First-principles data

We ran DFT-PBEsol on a Fe3Pd5(110) slab (space group No. 123) (7.6-Å-thick slab) and found that its net magnetic moment μ is 1.38 μB per atom. When an AlMn(110) slab (space group No. 221) (10.3-Å-thick slab) is calculated with mBEEF, the net magnetic moment μ is 1.75 μB per atom. When SrCaMg2Co2Ga4 (space group P4/mmm) is calculated with HISS, the net magnetic moment μ is 0.23 μB per atom. When Fe4GaZn (space group No. 12) is calculated with HISS, the net magnetic moment μ is 1.80 μB per atom. We ran DFT-PBEsol on a Fe4MgRh5(110) slab (space group No. 123) (8.4-Å-thick slab) and found that its net magnetic moment μ is 1.70 μB per atom. We ran DFT-HSE06 on an AlCo2Cu2(10-11) slab (space group No. 166) (4.4-Å-thick slab) and found that its net magnetic moment μ is 0.76 μB per atom. When a CaF6Mn(010) slab (space group No. 12) (8.6-Å-thick slab) is calculated with DFT-r2SCAN, the net magnetic moment μ is 0.38 μB per atom. We ran rev-vdW-DF2 on F10NiPd (space group No. 2) and found that its net magnetic moment μ is 0.19 μB per atom. We ran revTPSS on Co2O6SnTi (space group No. 146) and found that its net magnetic moment μ is 0.60 μB per atom. When Br6CrCs2Li (space group No. 164) is calculated with BLYP, the net magnetic moment μ is 0.30 μB per atom. We ran DFT-HSE06 on Fe2O8Ti3 (space group No. 12) and found that its net magnetic moment μ is 0.62 μB per atom. We ran DFT-PBEsol on a Co2NiRh(100) slab (space group No. 139) (7.1-Å-thick slab) and found that its net magnetic moment μ is 1.35 μB per atom. We ran DFT-PBEsol on a Cu2GdGe2(100) slab (space group No. 139) (4.0-Å-thick slab) and found that its net magnetic moment μ is 1.40 μB per atom. We ran DFT-r2SCAN on the (100) surface of Cr4Fe (space group C2/m) (11.5 Å film) (remark: doubtful) and found that its net magnetic moment μ is 0.76 μB per atom. When the (100) surface of KNaSmTaO5 (space group P4/nmm) (8.5 Å film) is calculated with DFT-PBEsol, the net magnetic moment μ is 0.56 μB per atom. When Co3Cu7Pt2 (space group No. 10) is calculated with DFT-HSE06, the net magnetic moment μ is 0.53 μB per atom.